Simulation summary

| crystal | space group | theory | bulk modulus [GPa] |
|---|---|---|---|
| Sc₆As₅Te | No. 12 | DFT (r2SCAN) | 88 |
| DyCuSn | P63mc | DFT (r2SCAN) | 86 |